First-principles data

When tetragonal Cr-Fe compound Cr4Fe5 in I4/mmm, tetragonal is calculated with GGA-PBEsol, the isotropic aggregate V_S is 3.684 km s⁻¹ and the Θ_D (elastic) is 552.2 K.
We ran MACE-MPA-0 (machine-learned potential) on Ba4C4BrCl in C2 and found that its isotropic aggregate V_S is 1.799 km s⁻¹ and its Θ_D (elastic) is 199.2 K.
When rhombohedral Co-Pd-Ni compound Co2Pd2Ni in R3m, rhombohedral is calculated with GGA-PBEsol, the isotropic aggregate V_S is 2.959 km s⁻¹ and the Θ_D (elastic) is 427.4 K.
When MnFe2Co3Ni4 in Pmm2 is calculated with SevenNet-0 (machine-learned potential), the isotropic aggregate V_S is 2.664 km s⁻¹ and the Θ_D (elastic) is 403.6 K.
We ran GGA-PBEsol on orthorhombic potassium sodium carbide (KNaC2) in Pnma, orthorhombic and found that its isotropic aggregate V_S is 2.700 km s⁻¹ and its Θ_D (elastic) is 337.1 K.
When orthorhombic Y2Cr3FeCo2C2 in Fmmm, orthorhombic is calculated with PET-OMat-S (machine-learned potential) (remark: not the ground state), the isotropic aggregate V_S is 3.228 km s⁻¹ and the Θ_D (elastic) is 457.1 K.
When Fe4IrAl5 in P4/mmm is calculated with GGA-PBEsol, the isotropic aggregate V_S is 3.904 km s⁻¹ and the Θ_D (elastic) is 565.8 K.
We ran EAM (force field) on orthorhombic Fe-Co-Al compound Fe7Co2Al3 in Immm, orthorhombic and found that its isotropic aggregate V_S is 3.265 km s⁻¹ and its Θ_D (elastic) is 468.4 K.
When triclinic La3YCu4S4Te4 in P1, triclinic is calculated with r²SCAN, the isotropic aggregate V_S is 2.320 km s⁻¹ and the Θ_D (elastic) is 269.7 K.
We ran MACE-MPA-0 (machine-learned potential) on monoclinic Al8P5BiAs2 in Pm, monoclinic and found that its isotropic aggregate V_S is 3.272 km s⁻¹ and its Θ_D (elastic) is 386.4 K.
When cubic CsKLiAlH6 in F-43m, cubic is calculated with r²SCAN, the isotropic aggregate V_S is 2.460 km s⁻¹ and the Θ_D (elastic) is 342.1 K.
We ran GGA-PBEsol on Ga3AlP2NAs in Pm and found that its isotropic aggregate V_S is 3.355 km s⁻¹ and its Θ_D (elastic) is 422.0 K.
We ran EAM (force field) on triclinic Co2NiPd2Pt5Cu6 in P1, triclinic and found that its isotropic aggregate V_S is 1.927 km s⁻¹ and its Θ_D (elastic) is 274.4 K.
We ran MACE-MPA-0 (machine-learned potential) on Ni3PtPd8Tl4 in I4/mmm and found that its isotropic aggregate V_S is 1.757 km s⁻¹ and its Θ_D (elastic) is 231.1 K.
When monoclinic Ti-Ni-Ag-Al compound Ti3NiAg2Al15 in Cm, monoclinic is calculated with MACE-MPA-0 (machine-learned potential), the isotropic aggregate V_S is 2.838 km s⁻¹ and the Θ_D (elastic) is 375.4 K.
We ran r²SCAN on tetragonal CdInGaGeN4 in I-4, tetragonal and found that its isotropic aggregate V_S is 3.381 km s⁻¹ and its Θ_D (elastic) is 475.1 K.